PET-OMat-S (machine-learned potential) predicts that Ti3V2Mo (space group Cmmm) (remark: not the ground state; doubtful: the cell and its end members may not have kept one structure) has a formation energy referenced to the Cmmm phases of V5Mo and Ti5Mo of 79.78 meV atom⁻¹.